Simulation summary

Calculations on Sc2(CN2)3 (R-3c) with r2SCAN yield a ΔHf of -0.87 eV/atom.
With r2SCAN, we obtain for GaRhNi (P-3m1, trigonal) a ΔHf of -0.42 eV/atom.